Simulation summary

the gas-phase ion-pair formation e⁻ + SbH2F → SbH2⁺ + F⁻ + e⁻ by ωB97M-V//ωB97X-D3(BJ) (remark: not checked against measurements) → thermochemical threshold at 0 K 9.59 eV
Mo(110) with 5.4×10¹⁴ Cl/cm² on its terrace, etch step *MoCl2 + *Cl → MoCl3(g) (the Mo is an adatom, and takes Cl from the terrace), 1.12 nm² supercell by RPBE//r²SCAN+rVV10 (remark: not checked against measurements; a structure isn't fully relaxed; the open-shell product is less sure) → desorption energy of the volatile product 2.66 eV
N2H4* dissociation to 2 NH2* on the Rh(111) surface covered with 4.0 NH per nm², supercell area of 1.01 nm² by harmonic transition-state theory on RPBE//rev-vdW-DF2 (remark: any barrier to entering the layer is left out) → log10 of the reactive sticking probability at 300 °C, assuming no blocking by the layer -6.1
gaseous Ru(C9H11O)(C5H5) (C9H11O has SMILES CCCC([O-])=C1C=CC=C1), from the crystal with space group P212121, 4 formula units per primitive cell, hypothetical packing copied from the Fe analogue by rev-vdW-DF2 → dipole moment 3.38 D, average ruthenium–carbon bond length 2.184 Å
the head-to-tail 90° domain wall on (011) in polar orthorhombic (Pca21) ZrO2, a twin that exchanges b and c, by the operation (-a,c,b) by r²SCAN+rVV10 → ⟨d(Zr)⟩ in the domain interior 2.160 Å, average length of the bonds formed by Zr at the domain boundary 2.177 Å, average bond distance around Zr in the transition state of domain-wall migration 2.180 Å
Al2O3 on (0001)-oriented Al0.25Ga0.75N, O atom (bonded to 3 Al at 1.86 to 1.91 Å; 2.4 Å from the defect's centre; 1.3 Å into the amorphous Al2O3 from the interface at the N face (000-1) of Al0.25Ga0.75N) at an O vacancy (charge +2; 3.2 Å into the amorphous Al2O3 from the interface at the N face (000-1) of Al0.25Ga0.75N) in a stack by HSE06 ΔSCF (remark: atoms' shifts narrowly missed their lab check; one small model of the interface; the glass has partly ordered; includes a wider rearrangement of the stack; atoms move off their sites; not converged with the cell's size) → O 1s BE shift vs. the same atom without the defect 0.76 eV
pair of neutral Ga and Ta atoms in vacuum, lowest-energy electronic solution found, vs. two non-interacting atoms by scalar-relativistic PBE0 (remark: not checked against measurements; lacks spin-orbit coupling, which matters here) → interaction potential at an internuclear distance of 1.6 Å 11.55 eV, interaction potential at an internuclear distance of 1.8 Å 4.180 eV, interaction potential at an internuclear distance of 2 Å 0.701 eV, interaction potential at an internuclear distance of 2.2 Å -1.034 eV, interaction potential at an internuclear distance of 2.4 Å -1.813 eV
HMe-amd adsorbed on Co(0001), HMe-amd: N,N'-dimethylacetamidine by optB88-vdW//rev-vdW-DF2 (remark: the same calculation in rev-vdW-DF2 missed its lab check on binding energies) → ΔG of adsorption at 200 °C and a pressure of 10 Pa, harmonic adsorbate model 0.00 eV, ΔG of adsorption at 300 °C and a pressure of 10 Pa, harmonic adsorbate model 0.31 eV, ΔG of adsorption at 400 °C and a pressure of 10 Pa, harmonic adsorbate model 0.62 eV
elementary step cyclo[CH(O)CHCH2CH2CHCH]* + O* -> cyclo[CH(O)CHCH2CHCHCH]* + OH* on the Ir(111) surface by rev-vdW-DF2 (remark: this method missed its lab check; a lower path, on which other bonds change too, may exist) → activation energy relative to the separately adsorbed reactants 1.22 eV
N substituting for O in amorphous Al2O3 sandwiched between Mo(110) electrodes, interface 1, a-Al2O3 side, 9.0 Å from the electrode's surface plane, site bonded to 3 Al, 8.9×10¹³ /cm² by r²SCAN (remark: one site in one model; the defect moves or rebonds away from this site; includes a wider rearrangement of the stack; not checked against measurements) → formation energy at the Fermi energy of the electrode, using N2 and O2 molecules as chemical potential references 3.31 eV
bare ruthenium(0001), reaction Ru(EtCp)2 → C14H17Ru* + H* (by C-H scission; Ru(EtCp)2 = bis(ethylcyclopentadienyl)ruthenium) at a full inhibitor layer of 1,2,4-triazole (bound by triazole → C2H3N3*; 3.8 per nm²), less one molecule per cell,, surface cell area 1.57 nm² by rev-vdW-DF2//r²SCAN+rVV10 (remark: not checked against measurements) → transition-state level, with the zero of energy at the separated reactants -0.23 eV, activation energy from the adsorbed state 0.65 eV, TS energy on the inhibited surface relative to that on the uninhibited surface, each at its best site 1.60 eV, energy of the adsorbed products relative to the separated reactants -0.96 eV
a-InGaZnO (In:Ga:Zn = 4:1:1), O atom (neighbours Ga at 1.85 Å (which has 5 O), In at 2.05 Å (5 O), In at 2.05 Å (4 O)), pristine, quenched model 2 by r²SCAN ΔSCF (remark: not checked against measurements; a learned potential made the glass) → O 1s BE shift vs. mean O BE of the defect-free film 0.32 eV